Computed values

[r²SCAN] Sc₄O₄N (R3̄m, #166): modulus of rigidity = 85 GPa, Young's modulus = 220 GPa